When CHNHC adsorbed on Ir(111) is calculated with RPBE//rev-vdW-DF2 (remark: the same calculation in rev-vdW-DF2 missed its lab check), the ΔE_form with CH₄, NH₃ and H₂ gases as the energy reference is 3.71 eV. When CHCHCH on Si-terminated RhSi(011) in the MnP structure, indexed with b < a < c is calculated with rev-vdW-DF2 (remark: this method missed its lab check), the formation energy ΔEf with respect to gaseous CH₄ and H₂ is 3.08 eV. We ran r²SCAN on F on O's site in amorphous In-Ga oxide (In:Ga = 1:2) (at an O site originally bonded to Ga at 1.87 Å, Ga at 1.88 Å, Ga at 2.04 Å, Fermi level at the conduction band minimum, against ½F2 and ½O2) (remark: a learned potential made the glass; not checked against measurements; one site in one model) and found that its formation energy in charge state +1 is -0.41 eV and its formation energy in charge state -1 is 1.32 eV. When a single O₂ molecule in an interstitial position in amorphous 1:5 In-Ga oxide (void-adjacent site, q = 0 geometry: triplet O₂, no metal bond on one O, d(O–Ga) = 2.34 Å for the other, EF = E_CBM, referenced to gas-phase O₂) is calculated with HISS (remark: a learned potential made the glass; not checked against measurements, and a related check on crystals missed; without dispersion; one site in one model), the formation energy in charge state 0 is 1.15 eV, the formation energy in charge state -1 is -0.81 eV and the formation energy in charge state -2 is -1.88 eV. When Mo(PF3)2 adsorbed on Si-terminated tetragonal MoSi2(112) is calculated with RPBE//rev-vdW-DF2 (remark: the same calculation in rev-vdW-DF2 missed its lab check), the formation energy relative to Mo(s), HF(g), PH₃(g) and H₂(g) is -3.73 eV. When a self-trapped hole center in the peroxide configuration (q = +2) in amorphous In-Ga-Zn oxide (2:3:1 cation ratio) (located within a few Å of an O atom contributing to the VBM, whose bonds were originally 1.92 and 1.94 Å to Zn and 2.02 Å to In, εF at the CBM, relative to the defect-free host) is calculated with DD-PBE0 (remark: a learned potential made the glass; not checked against measurements, and a related check on crystals missed; one site in one model), the formation energy in charge state +2 is 4.73 eV. When a substitutional nitrogen impurity (N_O) in an amorphous oxide of In and Zn in the atomic ratio 1:5 (O site whose first shell was Zn (1.96, 1.98, 2.00 Å) and In (2.23 Å), electron chemical potential at the CBM, atomic chemical potentials set by ½N₂ and ½O₂) is calculated with HSE (remark: a learned potential made the glass; not checked against measurements, and a related check on crystals missed; one site in one model), the formation energy in charge state +1 is 5.57 eV and the formation energy in charge state -1 is 4.07 eV. We ran rev-vdW-DF2 on Ru(0001) with adsorbed CCHCHCHC (remark: this method missed its lab check) and found that its formation energy ΔEf with respect to gaseous CH₄ and H₂ is 3.79 eV. When Ti(cyclo[CCHCHCHCHCH]) adsorbed on Al-terminated γ-TiAl(110) is calculated with rev-vdW-DF2 (remark: this method missed its lab check), the formation energy w.r.t. Ti(s) + CH₄(g) + H₂(g) is 5.45 eV. We ran DD-PBE0 on O interstitial in an amorphous In-Zn mixed oxide (In:Zn = 1:3 by moles of metal) (at a site where it rests at charge 0 as a peroxide ion, with O bonded to Zn at 1.95 Å, In at 2.21 Å, and O bonded to Zn at 1.95 Å, Zn at 2.06 Å, Fermi level at the conduction band minimum, against ½O2) (remark: a learned potential made the glass; not checked against measurements, and a related check on crystals missed; one site in one model) and found that its formation energy in charge state 0 is 0.55 eV. We ran DD-PBE0 on N on O's site in amorphous In-Ga-Zn oxide (In:Ga:Zn = 2:2:1) (at an O site originally bonded to Ga at 1.86 Å, In at 2.09 Å, In at 2.23 Å, Fermi level at the conduction band minimum, against ½N2 and ½O2) (remark: a learned potential made the glass; not checked against measurements, and a related check on crystals missed; a single hole may be bound too weakly; one site in one model) and found that its formation energy in charge state 0 is 4.49 eV. We ran r2SCAN+rVV10//rev-vdW-DF2 on Rh(111) with adsorbed CH₃CH₂CHC (remark: the same calculation in rev-vdW-DF2 missed its lab check; the slab's lower magnetic state isn't used) and found that its formation energy ΔEf with respect to gaseous CH₄ and H₂ is 2.71 eV.